Calculated properties

formula  system  functional  remark  ΔE<sub>B</sub>(Hf 4f7/2) relative to the substrate line [eV]
surface-hydroxylated m-HfO<sub>2</sub>(-111) (2.3 OH_t and 2.3 OH_br per nm²)  Hf atom (bonded to 4 N, and to O of the surface) of intact adsorbed Hf(NEt2)4, at a coverage of 0.57/nm²  PBEsol ΔSCF on r²SCAN+rVV10 geometries  its lab check passed, but had no case like this; at best metastable, as a reacted form is lower; less sure for a transition metal in a compound  -1.38